DFT results

compound, space group, case, functional, remark, result
cubic dicopper oxide, No. 224, "substitutional Mg impurity at the Cu site adjacent to a vacant Cu site, charge 0, atom: O with 3 Cu at 1.86 Å and 1 Mg at 2.00 Å, 1.6 Å from the defect", r2SCAN, -, O Bader charge q (ground state) -1.20 e; shift in the QTAIM atomic charge of O from its value in the defect-free crystal -0.10 e
Co substituting for Ru at the Σ7 (321)[-111] symmetric tilt grain boundary in CsCl-type RuAl, -, 1.0 solute atoms per nm², PBEsol + Landauer transport, the same calculation in r2SCAN missed its lab check on pure metals' clean boundaries; what a magnetic solute adds depends strongly on the functional; the functionals differ on the solute's moment; may not be converged; its magnetic state is unsure, ΔγGB (specific resistance change from the clean GB) -0.11 fΩ m²; ASR (area-specific resistance) 0.959 fΩ m²; average electron reflection coefficient 56.7 %; ballistic Landauer conductance per unit area 0.5914 ×10¹⁵ S/m²
a-HfO2 terminated by OH at an areal density of 6.7 nm⁻², -, "band of the O-H stretch of OH bonded to two Hf (one mode per cell) at the reacting site before the step O-H* + HfCl4 → O-HfCl3* + HCl, A_cell = 1.2 nm²", PBEsol, "not checked against measurements; one small patch, and a learned potential made the glass", IR intensity per cell with the field normal to the surface 46 km/mol
dangling bond of N3≡Ga• type near the GaN(1-100)/SiO2 interface, -, "0.7 Å into the GaN from interface 1, total charge +1, reaction: Ga-H + H on an anion → bare Ga + H2", HISS + transition-state theory with a kT/h prefactor, one path at one site in one model; the H2 is bound to the site; not checked against measurements, "log10 kf (kf in s⁻¹, ZPE-corrected) at 125 °C 9.3; log10 kf (kf in s⁻¹, ZPE-corrected) at 400 °C 11.0"
HCOOH* → CHOH* + O* on Ru(10-15) precovered with 1.2 dmbd nm⁻², -, "1.69 nm² cell, dmbd: 2,3-dimethylbutadiene", harmonic transition-state theory on rev-vdW-DF2, this method missed its lab check on clean surfaces' barriers; an adsorbed state may be short-lived, log10 of the forward rate coefficient in s⁻¹ at 200 °C 5.5; log10 of the forward rate coefficient in s⁻¹ at 300 °C 6.8; log10 of the forward rate coefficient in s⁻¹ at 400 °C 7.7
zinc-blende GaSb, F-43m, "Ga on Sb's site, net spin 1 μB at charge -1 and 0 μB at charge -2", HSE06, depends on the cell's size, ΔQ (-1/-2) 1.73 amu^½ Å; maximum atomic displacement between charge states -1 and -2 0.06 angstrom
alpha-quartz silicon dioxide, No. 154, "substitutional Zr impurity at the Si site adjacent to a F interstitial, charge 0, spin 1/2, about C1 symmetry, nucleus: O with 1 Si at 1.67 Å and 1 Zr at 2.16 Å, with the most spin", PBEsol on HSE06 geometries, -, "¹⁷O isotropic hyperfine coupling constant -22.4 MHz; axial component of the ¹⁷O hyperfine tensor, (A∥ − A_iso)/2 -99.8 MHz; ¹⁷O quadrupole coupling constant -8.63 MHz; local spin population from Voronoi analysis 0.629 electrons"
H interstitial close to the Ge(001)/HfO2 interface, -, "0.2 Å into the amorphous HfO2 from interface 1, the upper (001) face of Ge against HfO2, bonded to 1 O at charge +1, bonded to 1 O at charge -1", HSE06, "one site in one model; a metastable level; includes a wider rearrangement of the stack; the H stays a proton, with its electrons on the stack's own atoms; this method missed its lab check", ε_vert(0→-1) − EV(Ge) 0.63 eV; Franck-Condon relaxation energy in charge state -1 after the vertical transition from 0 0.22 eV; ΔQ (0/-1) 4.5 amu^½ Å